Simulation summary

| formula | case | method | remark | jump distance [Å] | largest net atomic displacement in the glass network on barrier crossing [Å] | single-jump E_a from the less stable side (coarser settings) [eV] | single-hop migration barrier from the deeper site (coarser settings) [eV] |
|---|---|---|---|---|---|---|---|
| compacted amorphous SiO2 | one CO molecule, at one cell's bottleneck, in a ring of 9 Si and 9 O atoms, centred 2.12 Å from the nearest atom of the undisturbed glass, closest contact C to O 2.38 Å | r2SCAN+rVV10 | the glass is a bond-switching model | 3.5 | 0.5 | 0.18 | 1.06 |